Calculated properties

An ordered monolayer of the carboxylic acid C11H5F17O2 (R-COOH → RCOO* + H*, R = 1H,1H,2H,2H-perfluorodecyl, H* on a surface anion) on ZrO2(-111) (monoclinic, clean surface) (grafting density 3.38 molecules/nm², 3 per simulation cell) was studied in rev-vdW-DF2 (remark: this kind of calculation missed its lab check; such changes were mostly too negative), where its Φ_coated − Φ_uncoated (step in E_vac at zero band bending) equals -0.17 eV.
rock-salt AlN co-doped with 25 at.% Ca and 25 at.% Hf (cation basis) (unstressed, disorder represented by a single Al24Ca12Hf12N48 quasirandom cell) was studied in r2SCAN+rVV10, where its mean Bader charge on Al atoms equals 2.49 e, its mean Bader charge on Hf atoms equals 2.39 e, its mean Bader charge on Ca atoms equals 1.41 e and its mean Bader charge on N atoms equals -2.19 e.
gaseous GeCl3(acac)⁺ (doublet, rearranged, cation of: (acetylacetonato)trichlorogermane) was studied in ωB97X-D3(BJ), where its Hirshfeld charge on Ge equals 0.51 e, its least positive chlorine partial atomic charge (Hirshfeld) equals -0.05 e, its maximum Hirshfeld partial charge among the Cl atoms equals -0.01 e, its Hirshfeld spin density on Ge equals 0.01 and its Hirshfeld spin population on each Cl atom equals 0.00.
Substitutional tin neighboring an interstitial nitrogen atom in silicon (Si) (charge 0, Cs symmetry, local vibrational mode: the highest of 3) was studied in RPBE at r2SCAN's lattice, where its ω_harm (64-site cell, 1 k-point) equals 907 cm-1.